Simulation summary

Compound & System & Functional & Remark & Result \\
\hline
slab model of the orthorhombic Pca21 ZrO$_2$ (101) surface (free-standing, 10 cation layers) & polar axis c, bare, faces named by its polarization as cut & one-shot HSE06 on r²SCAN+rVV10 orbitals and geometries & not checked against measurements & energy of the crystal that it was cut from relative to the bulk monoclinic (P21/c) phase 62.4 meV per cation \\
reduced-density amorphous InGaZnO$_4$ (ρ = 5.53 g cm⁻³) & O atom (bonded to 2 In and 1 Ga at 1.84 to 2.15 Å), defect-free, quenched sample 2 & LAK on r²SCAN geometries & such values missed their lab check; a learned potential made the glass & quadrupole coupling C_Q of ¹⁷O 4.87 MHz \\
gaseous PbH3⁺ & singlet, cation of: lead trihydride & ωB97X-D3(BJ) & - & Hirshfeld charge on the Pb atom 0.92 e; Hirshfeld charge on each H atom 0.03 e \\
gas-phase electron-impact dissociative ionization GaF$_2$(OH) + e⁻ → OH⁺ + GaF$_2$ + 2e⁻ & - & CCSD(T)//ωB97X-D3(BJ) & not checked against measurements & thermochemical threshold energy at 0 K 17.28 eV \\